Computed values

Within r²SCAN+rVV10, the reaction [C2H5O]* + MoO2Cl2 → Cl* + [C2H5O]MoO2Cl at a full inhibitor layer of ethanol (bound by EtOH + OH* → C2H5O* + H2O; 3.4 per nm²) on a-MoO₃ surface (4.1 OH nm⁻²) representing the native oxide of molybdenum (1.46 nm² cell) (remark: not checked against measurements; a structure isn't fully relaxed; from a constrained structure, not a true saddle; one patch of a glass that a learned potential made) is found to have a saddle-point energy relative to the isolated reactants of -0.43 eV and an activation energy from the adsorbed state of 0.42 eV.

Within r²SCAN+rVV10, a full inhibitor layer of imidazole (bound by imidazole → C3H3N2* + ½ H2) on Ru (0001), bare (1.57 nm² cell, 4.4 molecules per nm²) (remark: this method missed its lab check on layers' densities and losses; this form may be reached only by further steps) is found to have a reaction energy per molecule, averaged over the layer of -1.27 eV.

The reaction Ru(cymene)(chd) → Ru(cymene)* + chd* (Ru(cymene)(chd) = (1,3-cyclohexadiene)(p-cymene)ruthenium) at a full inhibitor layer of aniline (bound by aniline → C6H6N* + ½ H2; 4.5 per nm²), less one molecule per cell, on bare TiN(100) (1.78 nm² cell, gas at 10 Pa) was studied in transition-state theory on rev-vdW-DF2//r²SCAN+rVV10 (remark: not checked against measurements; a structure isn't fully relaxed; from a constrained structure, not a true saddle; its electronic state is in doubt; the final products' energy is unknown; the inhibitors move aside, over an unknown barrier; with estimated vibrations), where its log10 of the net rate per site in s⁻¹ at 150 °C, ignoring competing reactions equals -61.9, its log10 of the net rate per site in s⁻¹ at 250 °C, ignoring competing reactions equals -50.6 and its log10 of the net rate per site in s⁻¹ at 350 °C, ignoring competing reactions equals -42.8.

The reaction C11H26NSi* → C8H17* + C3H9NSi* at a full inhibitor layer of (dimethylamino)dimethyl(octyl)silane (bound by SiMe2(nOct)(NMe2) → SiC11H26N* + CH3*; 1.3 per nm²) on W (110), bare (1.48 nm² cell) was studied in transition-state theory on rev-vdW-DF2//r²SCAN+rVV10 (remark: r2SCAN+rVV10 missed its lab check on layers' densities and losses; an unconfirmed saddle; faster ways of decomposing weren't searched; the product can fall back, so it assumes a further step that takes 1 s; the products may lie far above their lowest places; the saddle may be that of another motion; with estimated vibrations), where its log10 of the net rate per site in s⁻¹ at 150 °C, ignoring competing reactions equals 1.0, its log10 of the net rate per site in s⁻¹ at 250 °C, ignoring competing reactions equals 0.8, its log10 of the net rate per site in s⁻¹ at 350 °C, ignoring competing reactions equals 0.7 and its log10 of the net rate per site in s⁻¹ at 450 °C, ignoring competing reactions equals 0.6.

The reaction O-[C3H9Si]* + LaCp3 → O-La(C5H5)2* + [C3H9Si]C5H5 (LaCp3 = tris(cyclopentadienyl)lanthanum) at a full inhibitor layer of (dimethylamino)trimethylsilane (bound by SiMe3(NMe2) + H* → SiC3H9* + C2H7N; 2.8 per nm²) on amorphous SiO2 with 4.1 OH per nm² (1.45 nm² cell, gas at 10 Pa) was studied in transition-state theory on HSE06-D3(BJ)//r²SCAN+rVV10 (remark: not checked against measurements; a higher saddle may lie on the way; from a constrained structure, not a true saddle; one patch of a glass that a learned potential made; the slab has a lower form; the true top may be higher; with estimated vibrations), where its log10 of the first-order rate constant for reaction of the adsorbed species, in s⁻¹, at 250 °C equals -12.8, its log10 of the rate constant of the reverse reaction in s⁻¹ at 250 °C equals 3.4 and its log10 of the reactive sticking probability at 250 °C equals -22.4.

The reaction [C2H5O]* + Hf(NEtMe)4 → NEtMe* + [C2H5O]Hf(NEtMe)3 (Hf(NEtMe)4 = tetrakis(ethylmethylamido)hafnium) at a full inhibitor layer of ethanol (bound by EtOH + OH* → C2H5O* + H2O; 5.9 per nm²), less one molecule per cell, on amorphous HfO₂ with 6.7 OH per 100 Å² of surface (1.19 nm² cell, gas at 10 Pa) was studied in transition-state theory on rev-vdW-DF2//r²SCAN+rVV10 (remark: not checked against measurements; crowded by its periodic images; from a constrained structure, not a true saddle; one patch of a glass that a learned potential made; with estimated vibrations), where its activation energy of the reaction from the adsorbed state, from the local Arrhenius slope at 250 °C equals 2.17 eV and its log10 of the first-order rate constant for reaction of the adsorbed species, in s⁻¹, at 250 °C equals -8.9.

The reaction Ru(EtCp)(dmpd) → Ru(dmpd)* + EtCp* (Ru(EtCp)(dmpd) = (2,4-dimethylpentadienyl)(ethylcyclopentadienyl)ruthenium) at a full inhibitor layer of 3-hexyne (bound by hexyne → C6H9* + ½ H2; 2.7 per nm²) on Cu (111), bare (1.48 nm² cell, gas at 10 Pa) was studied in transition-state theory on r²SCAN+rVV10 (remark: not checked against measurements; a surface atom is drawn up, over an unknown barrier; from a constrained structure, not a true saddle; the final products' energy is unknown; with estimated vibrations), where its log10 of the net rate per site in s⁻¹ at 150 °C, ignoring competing reactions equals -36.7, its log10 of the net rate per site in s⁻¹ at 250 °C, ignoring competing reactions equals -29.9 and its log10 of the net rate per site in s⁻¹ at 350 °C, ignoring competing reactions equals -25.3.

Within rev-vdW-DF2//r²SCAN+rVV10, the reaction O-H* + MoO2Cl2 → O-MoO2Cl* + HCl at a full inhibitor layer of trimethoxy(propyl)silane (bound by Si(nPr)(OMe)3 + H* → SiC5H13O2* + CH4O; 2.0 per nm²) on amorphous WO₃ with 4.1 × 10¹⁴ OH/cm² (model of W native oxide) (1.46 nm² cell) (remark: not checked against measurements; from a constrained structure, not a true saddle; one patch of a glass that a learned potential made) is found to have a saddle-point energy relative to the isolated reactants of 0.68 eV, an activation energy from the adsorbed state of 1.21 eV and a ΔE‡ shift of the TS level by the inhibitor (inhibited − uninhibited, best site on each) of 0.79 eV.

MoCl5 adsorbed on a full inhibitor layer of benzoic acid (bound by PhCOOH + OH* → C7H5O2* + H2O; 4.5 per nm²) on amorphous Al₂O₃ with 7.2 OH per 100 Å² of surface (1.11 nm² cell) was studied in HSE06-D3(BJ)//r²SCAN+rVV10 (remark: not checked against measurements; its electronic state is in doubt; one patch of a glass that a learned potential made; the slab has a lower form), where its adsorption energy of the intact molecule, negative when bound equals -0.50 eV.

Within transition-state theory on rev-vdW-DF2//r²SCAN+rVV10, the reaction N-H* + NiCp2 → N-Ni(C5H5)* + CpH (NiCp2 = bis(cyclopentadienyl)nickel) on amorphous Si₃N₄ with surface densities of 4.3 NH₂ and 4.3 NH per nm² (1.16 nm² cell, gas at 10 Pa) (remark: this method missed its lab check on sticking probabilities; a lower path may exist; a spin crossing wasn't calculated; its edge-sharing tetrahedra may be unusually reactive; one patch of a glass that a learned potential made; the slab has a lower form) is found to have an activation energy of the reaction from the adsorbed state, from the local Arrhenius slope at 250 °C of 1.02 eV, a log10 of the first-order rate constant for reaction of the adsorbed species, in s⁻¹, at 250 °C of 0.3, a log10 of the rate constant of the reverse reaction in s⁻¹ at 250 °C of 7.4 and a log10 of the reactive sticking probability at 250 °C of -11.2.